Calculated properties

At the Meep, on r2SCAN level, Ca2Cd5 [Ibam] shows a wire-grid polarizer extinction ratio at 193 nm of 1.1 dB and a wire-grid polarizer transmittance at 193 nm of 19 %. According to Meep, on r2SCAN with the gap of VASP's G0W0@r2SCAN, CuPdF4 [C2/m] (gap: G0W0, wavelength: 193, period: 100, width: 30, height: 150) has a wire-grid polarizer extinction ratio at 193 nm of 3.6 dB and a wire-grid polarizer transmittance at 193 nm of 73 %.